First-principles data

Calculations on ordered K₀.₅Na₀.₅TaO₃ in No. 38 (biaxially strained by +1.5% in the (100) plane) with HSE06@PBE yield a calculated direct band gap of 4.415 eV. Calculations on Pb₇SnSe₈ in No. 225 with MACE-MPA-0 (machine-learned potential) yield an E_form of -0.56 eV per atom. With r²SCAN, we obtain for RhPdAs in No. 189 (-1% [0001] uniaxial strain) a mean density of states in a window of roughly ±0.2 eV centred on E_F of 0.267 states/eV per atom, a ΔE vs. the undeformed cell of 0.641 meV/atom and a stress along the uniaxial loading direction (positive for tension) of -1.202 GPa. Calculations on Ti₆NiAs₂ in No. 189 with PBEsol yield an atomic volume of 15.2 Å³ per atom. With HSE06, we obtain for ZrPdSi in No. 189 a mean density of states in a window of roughly ±0.2 eV centred on E_F of 0.307 states/eV per atom. With HSE06, we obtain for BaInCuS₃ in No. 63 a calculated bandgap of 1.47 eV. With PET-OMAD-S+D3(BJ) (machine-learned potential), we obtain for Hg₇Se₅Te₂ in No. 160 (biaxially strained by -0.75% in the (0001) plane) an atomic volume of 29.2 Å³ per atom. Calculations on GeSi7C2 in R3m (-1.5% biaxial strain in the (11-20) plane, other dimensions held) with PBEsol yield a mean density of states in a window of roughly ±0.2 eV centred on E_F of 0.114 states/eV per atom, a ΔE vs. the undeformed cell of 6.820 meV/atom and a direction-averaged in-plane stress σ_ip (positive for tension) of -4.618 GPa. Calculations on Al₇P₂AsSb₄ in No. 160 with PET-OMAD-S (machine-learned potential) yield a B_0 of 59 GPa. Calculations on MgCuNiIn in F-43m with r2SCAN-L yield a calculated bandgap of 0.00 eV. With PBEsol, we obtain for ZrTeSe in No. 1 (P1 ordering, 67% unlike pairs) an E_form of -1.06 eV per atom. With PET-MAD-S 1.6 (machine-learned potential), we obtain for La₄RhZn₃ in No. 25 (remark: doubtful: it relaxed to a cell whose proportions differ from the given one's by over 8%) a B_0 of 45 GPa. Calculations on scheelite-type KTcO₄ (biaxially strained by -0.8% in the (001) plane) with PBEsol yield a ΔE vs. the undeformed cell of 0.450 meV/atom and a direction-averaged in-plane stress σ_ip (positive for tension) of -0.322 GPa. With LDA (VWN), we obtain for TiCo in No. 62 a mean density of states in a window of roughly ±0.2 eV centred on E_F of 0.864 states/eV per atom. Calculations on HfFe2B2 in I4/mmm with PBEsol yield a mean density of states in a window of roughly ±0.4 eV centred on E_F of 0.627 states/eV per atom, a largest single-site spin moment (m_max) of 1.397 μB, a magnetocrystalline anisotropy energy (positive for an easy axis) of 0.081 meV/atom, a magneto-crystalline anisotropy energy (MAE) per volume (positive values favour an easy axis) of 1.291 MJ/m³ and an orbital part of the moment on the most strongly magnetic element of 0.034 μB. Calculations on Li₂Ge₂S₃ in No. 12 with PBEsol yield a calculated bandgap of 0.58 eV. Calculations on Hf₄ZnIn₃ in No. 139 with r²SCAN yield a calculated density of 11.44 g/cm3, an average nearest-neighbor distance of 3.022 Å, a length of lattice vector a of 4.334 Å, a lattice constant c of 17.38 Å and an average of the 12 shortest interatomic distances from the Zn site of 3.027 Å. With TM, we obtain for Ag₂CoI₄ in No. 111 (up-up-down magnetic order) a calculated bandgap of 1.18 eV. With PBEsol, we obtain for Ti6In2N in P4/mmm an E_form of -0.63 eV per atom. With SOGGA, we obtain for CaCu₄In₂Sn in No. 166 an E_form of -0.04 eV per atom. With PBEsol, we obtain for ordered EuS₀.₅Te₀.₅ in No. 26 a calculated density of 6.323 g/cm3, an average nearest-neighbor distance of 2.873 Å, a length of lattice vector a of 4.184 Å, a unit cell dimension b of 7.785 Å, a lattice constant c of 7.475 Å and a first-shell ⟨d⟩ at the Eu site of 2.996 Å. With PBEsol, we obtain for Sn₄Si₇C in No. 6 (+2% (010) biaxial strain, out-of-plane dimension fixed) a mean density of states in a window of roughly ±0.4 eV centred on E_F of 0.166 states/eV per atom, a ΔE vs. the undeformed cell of 9.090 meV/atom and a direction-averaged in-plane stress σ_ip (positive for tension) of 3.231 GPa. Calculations on WO₂ in No. 60 with SCAN+rVV10 yield a mean density of states in a window of roughly ±0.4 eV centred on E_F of 0.246 states/eV per atom. With SOGGA, we obtain for TaCo in No. 221 (biaxially strained by -1% in the (001) plane) (remark: not the ground state) an atomic volume of 13.9 Å³ per atom.